First-principles data

r²SCAN predicts that Ta7P16O56 (space group P-1) has a volume of 14 Å³/atom. r²SCAN gives Al4Ga2O9 (space group P-3c1) a volume of 9 Å³/atom.